crystal; space group; theory; remark; result
SnPb3S8; R-3; r2SCAN+rVV10; -; computed band gap 0.31 eV
TiCoSi; #189; HISS; without LO-TO splitting; highest zone-center phonon frequency 481 cm-1